Simulation summary

LDA predicts that a neutral Bi vacancy (7-fold site) in MnBi2S4 (C2/m) (28-atom cell, from the pure elements) (remark: not the ground state; doubtful: it includes the strain energy of another functional's geometry) has a formation energy E_f of 1.68 eV.